Computed values

rev-vdW-DF2 gives monoclinic HfSn₂S₆ (C2/m) an energy of formation of -0.88 eV/atom.